Calculated properties

- beta-Ga₂O₃ (C2/m), gallium–nitrogen complex (Gaᵢ–N(O)), charge +1, spin 1/2, on the O site with 3 Ga at a mean 1.87 Å, about Cs symmetry, nucleus: Ga with 3 O at 1.85 to 1.95 Å, 1 N at 1.96 Å and 1 Ga at 2.52 Å, part of the defect and with the most spin: PBEsol on HSE06 geometries (remark: this charge is never the stable one; the isotropic part lacks core polarization) isotropic hf interaction constant a of ⁶⁹Ga 1438 MHz, ⁶⁹Ga anisotropic hyperfine parameter b (A∥ = a + 2b) 44.8 MHz
- GaN, iron–boron complex (FeGa–BGa), charge +1, spin 3, about C1 symmetry, nucleus: Ga with 4 N at 1.93 to 1.95 Å, 5.5 Å from the atom with the most spin: PBEsol on HSE06 geometries (remark: a state with opposed spins is lower; not HSE06's ground state; the isotropic part lacks core polarization) isotropic hf interaction constant a of ⁶⁹Ga -13.0 MHz, ⁶⁹Ga anisotropic hyperfine parameter b (A∥ = a + 2b) -0.29 MHz